DFT results

When an O atom (neighbours Ga at 1.85 Å (which has 4 O), In at 2.12 Å (5 O), In at 2.25 Å (6 O)) in amorphous mixed oxide of indium, gallium and zinc in the atomic proportions 3:2:1 (pristine, quenched model 8, 1 eV broadening, energies calibrated against the measured ZnO peak) is calculated with r2SCAN with half a core hole (remark: not checked against measurements; a learned potential made the glass), the σ$_{peak}$ (O K-edge absorption, 1st of 4 peaks) is 0.98 Mb, the maximum cross-section σ$_{max}$ of O K-edge absorption peak 2 of 4 is 1.03 Mb, the O K-edge absorption cross section at the 3rd of 4 peaks is 1.01 Mb and the photoabsorption cross-section σ at O K-edge peak 4 of 4 is 0.43 Mb.